DFT results

We ran DD-RSH-CAM on a Pb substitutional on Si in α-Si3N4 (P31c) (at the 6c position, 4 × N at ⟨d⟩ = 1.74 Å) (remark: this charge state isn't settled) and found that its nearest-neighbour distance dNN of Pb (neighbour: N), charge -2 is 2.24 Å and its Pb off-site displacement, q = -2 is 1.93 Å.